DFT results

Formula; Space group; System; Theory; N(E) within ~0.4 eV of EF [states/eV per atom]
In2TeSe; P4/mmm; neutral interstitial Se, 32-atom cell; DFT-LDA; 0.408